| Crystal | Case | Functional | Mean length of its Si-Si bonds to the surface (before the kick) [Å] | Si-H bond length within the group (before the kick) [Å] | Total Bader charge of the group (before the kick) [e] |
|---|---|---|---|---|---|
| surface formed when 1.7 H atoms per nm² are added to clean Si(100) with p(2×2) dimer buckling | recoil ejection of SiH from the surface, T = 0 K, supercell area 1.18 nm², outward normal recoil of the whole SiH species, with its Si atom 1.38 Å deeper than the topmost atom and 3 Si–Si bonds to the surface | r²SCAN | 2.37 | 1.49 | 0.13 |